Computed values

Q: What does DFT (PBEsol) give for HgZnS2 (Pna21)?
A: The hole mass (harmonic mean over directions) is 0.229 m_e, the shear modulus (Hill average) is 23.78 GPa, the Young's modulus (Hill average) is 63.96 GPa, the Poisson's ratio (Hill average) is 0.345 and the longitudinal speed of sound in a polycrystal is 4.017 km/s.

Q: What does r2SCAN meta-GGA give for tetragonal Au2ZnAt4 (No. 121)?
A: The hole mass (harmonic mean over directions) is 0.158 m_e.